GGA-PBE run on HfSiO4 [Ima2] finished: computed minimum direct energy gap = 4.435 eV
GW (G0W0@PBE) run on AlLiS2 [R3m, No. 160], fixed LiAlSe2 cell finished: computed minimum direct energy gap = 2.944 eV
GGA-PBE run on Ag5AuSn2 [Amm2] (remark: doubtful: it includes the strain energy of another functional's geometry) finished: ΔHf = 0.02 eV per atom
GGA-PBE run on CuRu2 [Fm-3m, No. 225], fixed Al2Cu cell (remark: without LO-TO splitting) finished: highest-frequency Γ mode without LO–TO splitting = 256 1/cm